Calculated properties

## tantalum gold zinc carbide Ta4AuZnC2 [P-6m2]
DFT-r2SCAN results
plasma frequency: 3.79 eV
rms Fermi velocity: 4.07 ×10⁵ m/s
resistivity times mean free path: 15.3 ×10⁻¹⁶ Ω m²
lowest plasma frequency: 3.62 eV
highest plasma frequency: 3.86 eV
resistivity times mean free path along best axis: 14.5 ×10⁻¹⁶ Ω m²

## TaPd12Zn3 intermetallic [P4/mmm]
DFT-r2SCAN results
plasma frequency: 3.71 eV
rms Fermi velocity: 3.11 ×10⁵ m/s
resistivity times mean free path: 13.5 ×10⁻¹⁶ Ω m²
lowest plasma frequency: 2.63 eV
highest plasma frequency: 4.15 eV
resistivity times mean free path along best axis: 10.9 ×10⁻¹⁶ Ω m²

## Y6Te2S [C2/m]
r2SCAN+rVV10 results
plasma frequency: 2.36 eV
rms Fermi velocity: 2.73 ×10⁵ m/s
resistivity times mean free path: 25.3 ×10⁻¹⁶ Ω m²
lowest plasma frequency: 1.55 eV
highest plasma frequency: 3.08 eV
resistivity times mean free path along best axis: 15.1 ×10⁻¹⁶ Ω m²

## silver gold telluride Ag3AuTe2 [Ibam]
r2SCAN+rVV10 results
plasma frequency: 0.85 eV
rms Fermi velocity: 2.75 ×10⁵ m/s
resistivity times mean free path: 249 ×10⁻¹⁶ Ω m²
lowest plasma frequency: 0.74 eV
highest plasma frequency: 0.93 eV
resistivity times mean free path along best axis: 213 ×10⁻¹⁶ Ω m²

## Ag4 Se2 Te3 [C2/m]
r2SCAN+rVV10 results
plasma frequency: 2.36 eV
rms Fermi velocity: 4.88 ×10⁵ m/s
resistivity times mean free path: 45.3 ×10⁻¹⁶ Ω m²
lowest plasma frequency: 1.24 eV
highest plasma frequency: 2.99 eV
resistivity times mean free path along best axis: 27.5 ×10⁻¹⁶ Ω m²

## Sc2IrGa6 [Cmmm]
DFT-r2SCAN results
plasma frequency: 3.85 eV
rms Fermi velocity: 5.62 ×10⁵ m/s
resistivity times mean free path: 19.7 ×10⁻¹⁶ Ω m²
lowest plasma frequency: 3.18 eV
highest plasma frequency: 4.60 eV
resistivity times mean free path along best axis: 13.8 ×10⁻¹⁶ Ω m²

## MgAu3 [I4/mmm]
DFT-r2SCAN results
plasma frequency: 6.64 eV
rms Fermi velocity: 11.4 ×10⁵ m/s
resistivity times mean free path: 13.2 ×10⁻¹⁶ Ω m²
lowest plasma frequency: 5.58 eV
highest plasma frequency: 7.12 eV
resistivity times mean free path along best axis: 11.7 ×10⁻¹⁶ Ω m²

## Cs3CaNp3S8 [R-3m]
r2SCAN+rVV10 results
plasma frequency: 0.38 eV
rms Fermi velocity: 0.88 ×10⁵ m/s
resistivity times mean free path: 331 ×10⁻¹⁶ Ω m²
lowest plasma frequency: 0.04 eV
highest plasma frequency: 0.46 eV
resistivity times mean free path along best axis: 222 ×10⁻¹⁶ Ω m²

## BaCaMg2In2 intermetallic [P-3m1]
DFT-r2SCAN results
plasma frequency: 3.12 eV
rms Fermi velocity: 4.93 ×10⁵ m/s
resistivity times mean free path: 26.2 ×10⁻¹⁶ Ω m²
lowest plasma frequency: 2.80 eV
highest plasma frequency: 3.26 eV
resistivity times mean free path along best axis: 24.6 ×10⁻¹⁶ Ω m²

## strontium palladium arsenide Sr4Pd5As5 [Cmcm]
DFT-r2SCAN results
plasma frequency: 3.04 eV
rms Fermi velocity: 4.68 ×10⁵ m/s
resistivity times mean free path: 28.0 ×10⁻¹⁶ Ω m²
lowest plasma frequency: 2.32 eV
highest plasma frequency: 4.09 eV
resistivity times mean free path along best axis: 16.4 ×10⁻¹⁶ Ω m²

## Ca2Ag5Ga3 [Cmc21]
DFT-r2SCAN results
plasma frequency: 3.61 eV
rms Fermi velocity: 5.27 ×10⁵ m/s
resistivity times mean free path: 21.2 ×10⁻¹⁶ Ω m²
lowest plasma frequency: 2.52 eV
highest plasma frequency: 4.48 eV
resistivity times mean free path along best axis: 14.4 ×10⁻¹⁶ Ω m²

## yttrium gold carbide Y6AuC3 [P2_1/m]
DFT-r2SCAN results
plasma frequency: 1.63 eV
rms Fermi velocity: 2.02 ×10⁵ m/s
resistivity times mean free path: 44.5 ×10⁻¹⁶ Ω m²
lowest plasma frequency: 1.02 eV
highest plasma frequency: 2.32 eV
resistivity times mean free path along best axis: 27.3 ×10⁻¹⁶ Ω m²

## TaCoRhPd intermetallic [Pmmm]
DFT-r2SCAN results
plasma frequency: 3.26 eV
rms Fermi velocity: 3.91 ×10⁵ m/s
resistivity times mean free path: 23.2 ×10⁻¹⁶ Ω m²
lowest plasma frequency: 2.53 eV
highest plasma frequency: 3.60 eV
resistivity times mean free path along best axis: 17.4 ×10⁻¹⁶ Ω m²

## nickel palladium boride NiPdB [P2_1/m]
DFT-r2SCAN results
plasma frequency: 5.02 eV
rms Fermi velocity: 4.70 ×10⁵ m/s
resistivity times mean free path: 10.0 ×10⁻¹⁶ Ω m²
lowest plasma frequency: 4.34 eV
highest plasma frequency: 5.39 eV
resistivity times mean free path along best axis: 8.26 ×10⁻¹⁶ Ω m²

## strontium nickel copper germanide Sr2NiCu3Ge4 [P-4m2]
DFT-r2SCAN results
plasma frequency: 5.17 eV
rms Fermi velocity: 6.56 ×10⁵ m/s
resistivity times mean free path: 12.9 ×10⁻¹⁶ Ω m²
lowest plasma frequency: 2.71 eV
highest plasma frequency: 6.03 eV
resistivity times mean free path along best axis: 9.69 ×10⁻¹⁶ Ω m²

## Rh2TiGa [I4/mmm]
DFT-r2SCAN results
plasma frequency: 4.50 eV
rms Fermi velocity: 6.30 ×10⁵ m/s
resistivity times mean free path: 15.4 ×10⁻¹⁶ Ω m²
lowest plasma frequency: 1.42 eV
highest plasma frequency: 7.53 eV
resistivity times mean free path along best axis: 5.56 ×10⁻¹⁶ Ω m²

## Y2Fe15Al2 intermetallic [R-3m]
DFT-r2SCAN results
plasma frequency: 3.25 eV
rms Fermi velocity: 3.05 ×10⁵ m/s
resistivity times mean free path: 18.1 ×10⁻¹⁶ Ω m²
lowest plasma frequency: 3.12 eV
highest plasma frequency: 3.49 eV
resistivity times mean free path along best axis: 17.3 ×10⁻¹⁶ Ω m²

## yttrium indium boride Y2InB2 [Cmmm]
DFT-r2SCAN results
plasma frequency: 4.64 eV
rms Fermi velocity: 5.39 ×10⁵ m/s
resistivity times mean free path: 13.5 ×10⁻¹⁶ Ω m²
lowest plasma frequency: 2.46 eV
highest plasma frequency: 6.42 eV
resistivity times mean free path along best axis: 7.28 ×10⁻¹⁶ Ω m²

## YAgZnGa2 intermetallic [I-4m2]
DFT-r2SCAN results
plasma frequency: 5.96 eV
rms Fermi velocity: 8.84 ×10⁵ m/s
resistivity times mean free path: 13.1 ×10⁻¹⁶ Ω m²
lowest plasma frequency: 5.42 eV
highest plasma frequency: 6.93 eV
resistivity times mean free path along best axis: 9.68 ×10⁻¹⁶ Ω m²

## barium palladium silicide BaPdSi [P2_1/c]
DFT-r2SCAN results
plasma frequency: 2.19 eV
rms Fermi velocity: 3.53 ×10⁵ m/s
resistivity times mean free path: 38.9 ×10⁻¹⁶ Ω m²
lowest plasma frequency: 1.67 eV
highest plasma frequency: 2.60 eV
resistivity times mean free path along best axis: 30.1 ×10⁻¹⁶ Ω m²

## Sc2AgAl3 intermetallic [P-6m2]
DFT-r2SCAN results
plasma frequency: 4.19 eV
rms Fermi velocity: 4.61 ×10⁵ m/s
resistivity times mean free path: 13.9 ×10⁻¹⁶ Ω m²
lowest plasma frequency: 3.99 eV
highest plasma frequency: 4.56 eV
resistivity times mean free path along best axis: 12.0 ×10⁻¹⁶ Ω m²

## KCuCrSe2S [P21/m]
DFT-r2SCAN results
plasma frequency: 1.85 eV
rms Fermi velocity: 3.27 ×10⁵ m/s
resistivity times mean free path: 49.0 ×10⁻¹⁶ Ω m²
lowest plasma frequency: 0.22 eV
highest plasma frequency: 2.88 eV
resistivity times mean free path along best axis: 20.3 ×10⁻¹⁶ Ω m²

## Y3Cu2Al intermetallic [P4/mmm]
DFT-r2SCAN results
plasma frequency: 3.49 eV
rms Fermi velocity: 3.95 ×10⁵ m/s
resistivity times mean free path: 17.6 ×10⁻¹⁶ Ω m²
lowest plasma frequency: 3.03 eV
highest plasma frequency: 3.70 eV
resistivity times mean free path along best axis: 16.1 ×10⁻¹⁶ Ω m²

## Ca2IrPtAl4 intermetallic [Amm2]
DFT-r2SCAN results
plasma frequency: 4.35 eV
rms Fermi velocity: 5.67 ×10⁵ m/s
resistivity times mean free path: 15.6 ×10⁻¹⁶ Ω m²
lowest plasma frequency: 3.05 eV
highest plasma frequency: 5.06 eV
resistivity times mean free path along best axis: 12.0 ×10⁻¹⁶ Ω m²

## Y3IrPt2Sn3 intermetallic [P-62m]
DFT-r2SCAN results
plasma frequency: 3.62 eV
rms Fermi velocity: 5.37 ×10⁵ m/s
resistivity times mean free path: 20.8 ×10⁻¹⁶ Ω m²
lowest plasma frequency: 3.08 eV
highest plasma frequency: 4.51 eV
resistivity times mean free path along best axis: 13.8 ×10⁻¹⁶ Ω m²

## rubidium thallium chloride Rb2Tl2Cl5 [Ima2]
r2SCAN+rVV10 results
plasma frequency: 1.87 eV
rms Fermi velocity: 6.53 ×10⁵ m/s
resistivity times mean free path: 92.9 ×10⁻¹⁶ Ω m²
lowest plasma frequency: 0.56 eV
highest plasma frequency: 2.39 eV
resistivity times mean free path along best axis: 59.6 ×10⁻¹⁶ Ω m²

## calcium manganese iridium germanide Ca2MnIr3Ge4 [P-4m2]
DFT-r2SCAN results
plasma frequency: 3.03 eV
rms Fermi velocity: 3.36 ×10⁵ m/s
resistivity times mean free path: 19.9 ×10⁻¹⁶ Ω m²
lowest plasma frequency: 1.87 eV
highest plasma frequency: 3.46 eV
resistivity times mean free path along best axis: 15.3 ×10⁻¹⁶ Ω m²

## vanadium rhodium antimonide VRh6Sb [P4/mmm]
DFT-r2SCAN results
plasma frequency: 4.22 eV
rms Fermi velocity: 4.25 ×10⁵ m/s
resistivity times mean free path: 12.3 ×10⁻¹⁶ Ω m²
lowest plasma frequency: 3.88 eV
highest plasma frequency: 4.39 eV
resistivity times mean free path along best axis: 11.6 ×10⁻¹⁶ Ω m²

## V6Mo5Mn [Immm]
DFT-r2SCAN results
plasma frequency: 5.09 eV
rms Fermi velocity: 4.58 ×10⁵ m/s
resistivity times mean free path: 9.49 ×10⁻¹⁶ Ω m²
lowest plasma frequency: 3.84 eV
highest plasma frequency: 6.11 eV
resistivity times mean free path along best axis: 7.14 ×10⁻¹⁶ Ω m²

## titanium rhodium germanide TiRhGe [Ima2]
DFT-r2SCAN results
plasma frequency: 1.60 eV
rms Fermi velocity: 1.50 ×10⁵ m/s
resistivity times mean free path: 31.7 ×10⁻¹⁶ Ω m²
lowest plasma frequency: 1.16 eV
highest plasma frequency: 2.12 eV
resistivity times mean free path along best axis: 19.2 ×10⁻¹⁶ Ω m²

## Y6Si2AsS3 [C2/m]
DFT-r2SCAN results
plasma frequency: 3.27 eV
rms Fermi velocity: 7.29 ×10⁵ m/s
resistivity times mean free path: 33.9 ×10⁻¹⁶ Ω m²
lowest plasma frequency: 3.10 eV
highest plasma frequency: 3.40 eV
resistivity times mean free path along best axis: 30.5 ×10⁻¹⁶ Ω m²

## NbFe4Pt5 intermetallic [P4/mmm]
DFT-r2SCAN results
plasma frequency: 4.85 eV
rms Fermi velocity: 4.58 ×10⁵ m/s
resistivity times mean free path: 10.4 ×10⁻¹⁶ Ω m²
lowest plasma frequency: 2.61 eV
highest plasma frequency: 5.64 eV
resistivity times mean free path along best axis: 7.67 ×10⁻¹⁶ Ω m²